We ran rev-vdW-DF2 on an adlayer of Cp on Ni/Si-terminated NiSi(010) (axes b < a < c) (1.73 nm² cell) (remark: at best metastable in rev-vdW-DF2) and found that its WF at 4.6 per nm² is 3.90 eV and its layer-averaged Bader charge of the adsorbates at a surface density of 4.6 nm⁻² is -0.80 e.
We ran r2SCAN on r2SCAN+rVV10 geometries on an O atom (in CH3O3S; bonded to S; one of 2 alike) of reacted MeSO3H (split into CH3O3S (on Si) and H (on N)) on a-Si₃N₄ with 4.3 NH₂/nm² and 4.3 NH/nm² (coverage 0.86 per nm²) (remark: one small patch, and a learned potential made the glass; the surface is metastable, as it has a lower form; other products may be lower) and found that its initial-state Bader charge of O (no core hole) is -1.33 e, its O Bader charge (core-hole state, incl. hole charge) is -0.73 e and its adsorbate's uptake of Bader electrons in response to core ionisation (overstates the charge transfer) is 0.09.
We ran r2SCAN with semicore states on an O atom (bonded to 3 In and 1 Zn at 1.93 to 2.32 Å) in amorphous phase of In-Ga-Zn-O with 10:1:1 cation stoichiometry (defect-free, quenched sample 1) (remark: such values missed their lab check; a learned potential made the glass) and found that its ¹⁷O quadrupolar coupling constant C_Q is -2.60 MHz.
When the gas-phase reaction RuCp(dmpd) → Ru(dmpd) + Cp (dmpd: 2,4-dimethylpentadienyl) is calculated with a collision-limit estimate on ωB97M-V//PBE0-D3(BJ) (remark: not checked against measurements; unsure, as CCSD(T) disagrees), the log10(k∞,max/s⁻¹) at 200 °C is -36.7, the log10(k∞,max/s⁻¹) at 300 °C is -26.6 and the log10(k∞,max/s⁻¹) at 400 °C is -19.5.
When a 4-atom Pd cluster on Cu(100) (lowest form found, unreacted with the surface) is calculated with RPBE (remark: the same calculation in r2SCAN+rVV10 missed its lab check; a larger cell may hold a lower, longer shape), the −E_form per atom of the adsorbed cluster, relative to isolated adatoms (positive = stable) is 0.15 eV, the E_detach (one atom to an isolated adatom) is 0.21 eV, the cluster binding energy per atom with respect to atoms in vacuum (> 0 if bound) is 3.02 eV and the binding energy relative to separate adsorbed clusters of 2 and 2 atoms (positive if bound) is 0.28 eV.
We ran LAK on r2SCAN geometries on an O atom (neighbours Ga at 1.86 Å (which has 3 O), In at 2.12 Å (6 O), In at 2.16 Å (6 O), In at 2.37 Å (6 O); 2.91 Å from the defect) at an O vacancy (charge +1; the missing O was bonded to 1 In, 1 Ga and 2 Zn; nearest metals Ga at 1.9 Å, Zn at 2.0 Å, Zn at 2.3 Å, In at 2.5 Å and Zn at 3.0 Å) in amorphous InGaZnO4 (cooled at 3 K/ps) (remark: a learned potential made the glass; this form is never the stable one in HSE06) and found that its integrated s spin density within the atom's PAW sphere is 0.005 electrons and its n_p↑ − n_p↓ within the atomic PAW sphere is 0.054 electrons.
We ran rev-vdW-DF2//r2SCAN+rVV10 on the reaction Hf(NO3)4 → HfN4O12* (with its ring open) at a full inhibitor layer of (dimethylamino)trimethylsilane (bound by SiMe3(NMe2) → SiC5H14N* + ½ H2; 1.9 per nm²), less one molecule per cell, on bare ruthenium(0001) (1.57 nm² cell) (remark: not checked against measurements; other bonds change too) and found that its energy of the adsorbed products relative to the separated reactants is -9.14 eV.
We ran ωB97M-V//ωB97X-D3(BJ) on the Ru(CO)₃⁺ + Cl dissociation pathway of isolated RuCl(CO)₃⁺ (remark: not checked against measurements) and found that its 0 K dissociation energy is 2.77 eV.
When the gas-phase dissociative electron attachment e⁻ + Sb(SiH3)3 → Sb(SiH3)2 + SiH3⁻ is calculated with CCSD(T)//ωB97X-D3(BJ) (remark: not checked against measurements), the 0 K thermochemical limit for the reaction is 1.12 eV.
We ran LDA on the rutile phase of TiO₂ ((110) film at +3% biaxial strain, space group Ima2, the ideal rutile cell's axes a ≤ b) (remark: the same calculation in r2SCAN+rVV10 missed its lab check; the cell is polar, so this may be a frozen ferroelectric's response; r2SCAN+rVV10 missed a lab check of how strain shifts anatase's soft mode; undoped rutile TiO2 comes out much too soft) and found that its ω_soft (E ∥ a) is 82 cm⁻¹, its soft phonon frequency for polarization along b is 82 cm⁻¹, its wavenumber of the soft transverse optical phonon polarised along c is 72 cm⁻¹, its relative contribution of the soft mode to the lattice dielectric constant along a is 0.45, its fractional soft-mode contribution to ε_ion along b is 0.45 and its soft-mode fraction of the ionic dielectric tensor component ε_ion,cc is 0.53.
When the initial uptake of MoCl5 after the inhibitor bis(dimethylamino)dimethylsilane (100 Pa; a layer with a one-molecule gap in each cell wherever it stays, which leaves SiOCH with none) on pristine Mo(110) against a methylated amorphous SiO₂ model of SiOCH bearing 2.8 Si-CH₃ and 1.4 OH groups per nm² (precursor at 10 Pa) is calculated with transition-state theory on optB88-vdW//r2SCAN+rVV10 (no better than guessing on published processes) (remark: r2SCAN+rVV10 missed its lab check on sticking probabilities; first steps on ideal surfaces, not a film's selectivity; one patch of a glass that a learned potential made; the slab may have a lower form; this approach missed its lab check on selectivity; uptake on Mo(110) is rough), the log10 of the uptake selectivity for Mo(110) over SiOCH (ratio of rates) at 250 °C is 2.3, the log10 of the uptake selectivity for Mo(110) over SiOCH (ratio of rates) at 400 °C is 2.9 and the log10 of the uptake selectivity for Mo(110) over SiOCH (ratio of rates) at 550 °C is 3.2.
When acetylacetone (enol) adsorbed on Si0.5Ge0.5(100)-(2×1), with one H on each dimer atom (coverage 0.82 per nm², intact) is calculated with r2SCAN+rVV10 (remark: not checked against measurements; one random arrangement of the alloy; at best metastable, as a reacted form is lower in r2SCAN+rVV10), the adsorption energy E_ads (negative = exothermic) is -0.43 eV.
When a shorted capacitor of wurtzite AlN (0001) between VN(001) electrodes (8 cation planes thick, rock-salt VN strained to fit the film, abrupt single-domain model) is calculated with r2SCAN+rVV10 (remark: not checked against measurements), the average out-of-plane polar off-centering of cations relative to anions in the bulk is 0.59 angstrom.
When a freestanding 0.69-nm-thick (100)-oriented thin film of cubic ZrN (zirconium nitride) (Fm3̄m) (3 atomic layers, 300 K, current along [011], by projection on atomic spheres) is calculated with r2SCAN, the G_layer/G_total (ballistic, layer 1 from the top, Zr/N) is 29.0 % and the G_layer/G_total (ballistic, layer 2 from the top, Zr/N) is 41.9 %.
When an In atom (neighbours O at 2.01, 2.09, 2.12 and 2.18 Å; nearest metal Zn at 2.92 Å; 2.03 Å from the defect) at an O vacancy (charge +1; the missing O was bonded to 2 In, 1 Ga and 1 Zn; nearest metals Ga at 1.8 Å, In at 2.0 Å, Zn at 2.4 Å, In at 2.7 Å and In at 3.6 Å) in amorphous phase of In-Ga-Zn-O with 5:1:6 cation stoichiometry is calculated with LAK on r2SCAN geometries (remark: a learned potential made the glass; this form is never the stable one in HSE06), the integrated s spin density within the atom's PAW sphere is 0.022 electrons, the n_p↑ − n_p↓ within the atomic PAW sphere is 0.029 electrons and the atomic d spin population ρ_d within the PAW radius is 0.017 electrons.
We ran rev-vdW-DF2//r2SCAN+rVV10 on a neutral As atom on Si's site in H-covered Si(001)-2×1, strained by +3.0% in its plane (2.51 nm² cell) (remark: r2SCAN+rVV10 missed its lab check) and found that its segregation energy from the ninth to the sixth atomic layer, negative if favourable is -0.01 eV and its segregation energy from the ninth atomic layer to the top atomic layer, with that site's H gone to the gas as ½ H2 (negative if favourable) is -0.70 eV.
When the aqueous half-reaction [RuO4]⁻ + H2O + H⁺ + e⁻ ⇌ [RuO3(OH)(H2O)]⁻ is calculated with LC-ωPBE-D3(BJ)/SMD//B3LYP-D4 with no outer waters (remark: the same calculation in ωB97M-V/SMD missed its lab check; the method's mean absolute error on like measurements is 0.44 V), the E⁰ vs. standard hydrogen electrode is 1.26 V.
When the gas-phase dissociative electron attachment e⁻ + Rh(iPr-amd) → Rh + iPr-amd⁻ (iPr-amd: N,N'-diisopropylacetamidinato) is calculated with PBE0-D3(BJ)//ωB97X-D3(BJ) (remark: not checked against measurements; a ground state's spin is unsure; an atom's spin-orbit lowering may be too small), the 0 K thermochemical limit for the reaction is 1.11 eV.
We ran RPBE//rev-vdW-DF2 on the reaction Zr(CH3NCH2)(N(CH3)2)3* → Zr(N(CH3)2)3* + CH3NCH2* on Si-terminated ZrSi2(021) (axes c < a < b) and found that its forward barrier E_a,fwd, referenced to the adsorbed reactant is 1.17 eV.
When Mn on the Zr site (Mn_{Zr}) in monoclinic ZrO₂ (in the growth that favours it most, with chemical potentials relative to the elements of -2.88 eV for Mn and -7.92 eV for Zr) is calculated with r2SCAN with HSE06 band edges (remark: the defect may not keep this charge in a larger cell; not checked against measurements), the formation energy (charge +3, Fermi level at VBM) is 0.54 eV.
We ran LC-ωPBE-D3(BJ)/SMD//B3LYP-D4 with no outer waters on the aqueous conversion of [WO(C6H4O2)(C6H5O2)(OH)] (distorted octahedral, singlet, ligand bound by 3 phenolic O and 1 phenolic OH, protonated at coordinated phenolic O) to [WO(C6H4O2)(C6H5O2)(OH)(H2O)] (octahedral, singlet, ligand bound by 3 phenolic O, protonated at phenolic O) (balanced by liquid water; ligand, in any protonation state: catecholate) (remark: not checked against measurements) and found that its standard Gibbs energy difference (products − reactants) at 25 °C is 15.0 kJ/mol.
When skutterudite NiSb₃ (r2SCAN structure) is calculated with r2SCAN + spin-orbit coupling + Boltzmann transport with a constant relaxation time (remark: the same calculation in r2SCAN missed its lab check on Hall coefficients for a constant mean free path), the ordinary Hall effect (OHE) coefficient at 295 K (weak field, negative for electrons) is -4.04 ×10⁻¹⁰ m³/C.
When an O atom (bonded to 1 H at 0.97 Å and 2 Ga at 1.95 Å; bonded to the added H; 4.1 Å into the amorphous InGaZnO4 from the interface) at N on O's site with added H (charge +4; spin moment 2 μB; 2.6 Å into the amorphous InGaZnO4 from the interface) in a stack of model 2 of the amorphous SiO₂/amorphous InGaZnO₄ heterostructure is calculated with HSE06 ΔSCF (remark: atoms' shifts narrowly missed their lab check; one small model of the interface; the mean of any spin-split line; includes a wider rearrangement of the stack), the XPS binding-energy shift of O 1s from the same atom's defect-free value is 2.78 eV.
We ran r2SCAN on HSE06 geometries on an O vacancy defect adjacent to N on the O site (Vac_{O}–N_{O}) in alpha-Al₂O₃ (R3̄c) (charge 0, spin 1/2, about C1 symmetry, nucleus: O with 4 Al at 1.86 to 1.99 Å, 1.94 Å from the atom with the most spin, mean of 2 alike) (remark: in a test radical the isotropic part was over 25% off the all-electron value) and found that its a_iso(¹⁷O) is -19.3 MHz and its ¹⁷O anisotropic HFCC A_aniso (A∥ = A_iso + 2A_aniso) is -4.69 MHz.
We ran PBEsol on rock salt ZnO with Mg on 8.33% of the cation sites (stress-free, one quasi-random Zn44Mg4O48 cell) (remark: the same calculation in r2SCAN+rVV10 missed its lab check) and found that its energy above the wurtzite phase is 187.0 meV per formula unit.
When the gas-phase DI channel e⁻ + GeClI₃ → 2e⁻ + GeClI₂⁺ + I is calculated with CCSD(T)//ωB97X-D3(BJ) (remark: not checked against measurements), the 0 K thermochemical limit for the reaction is 10.12 eV.
We ran TASK on PdAl2 (Fm-3m) (remark: not checked against measurements) and found that its G/A (ballistic) across (001) is 0.953 ×10¹⁵ S/m², its G/A (ballistic) across (110) is 0.921 ×10¹⁵ S/m², its G/A (ballistic) across (111) is 0.967 ×10¹⁵ S/m² and its mean ballistic G/A, averaged over all planes is 0.947 ×10¹⁵ S/m².
When a shorted FeCAP made of (001)-oriented Pca21 Hf₀.₅Zr₀.₅O₂ and (111)-oriented, titanium-terminated TiN electrodes (8 cation planes thick, ordered alloy, rock-salt TiN strained to fit the film, abrupt single-domain model, polarization counted from cubic fluorite, with 1/6 O removed for each outermost cation at its top interface) is calculated with TASK on r2SCAN+rVV10 geometries (remark: not checked against measurements; a band edge is near the Fermi level in r2SCAN+rVV10, so carriers may spill into the film), the difference in average electron barrier height of the two interfaces (polarization up minus down) is -0.14 eV.
We ran optB88-vdW//rev-vdW-DF2 on the (1 0 0) facet of orthorhombic HfSi (hafnium silicide) (Pnma) (outer planes as cut: Si/Si/Hf/Hf at depths of 0.0/0.6/1.5/2.5 Å, axes: 6.9 × 3.8 × 5.2 Å) (remark: not checked against measurements) and found that its work function Φ is 5.09 eV.
We ran transition-state theory on r2SCAN+rVV10 on MoCl5 adsorbed on a full inhibitor layer of acetic acid (bound by AcOH → C2H3O2* + H*; 3.2 per nm²), less one molecule per cell, on clean (001) surface of C54-type TiSi₂ (1.57 nm² cell, gas at 10 Pa) (remark: not checked against measurements; the slab has a lower form; with estimated vibrations) and found that its common logarithm of the fraction of sites occupied by the intact molecule at equilibrium at 400 °C, disregarding reactions is 0.0.
We ran LAK on r2SCAN geometries on an O atom (bonded to 3 In and 1 Zn at 2.04 to 2.20 Å) in amorphous In-Ga-Zn oxide (In:Ga:Zn = 3:1:1) (defect-free, quenched sample 1) (remark: such values missed their lab check; a learned potential made the glass) and found that its ¹⁷O quadrupolar coupling constant C_Q is 1.52 MHz.
When the Mo(C₂H₄)F₅ adsorbate on Mo(110) is calculated with rev-vdW-DF2 (remark: this method missed its lab check; some starts fell apart, so it may be short-lived), the formation energy referenced to solid Mo and gas-phase CH₄, HF and H₂ is -2.74 eV.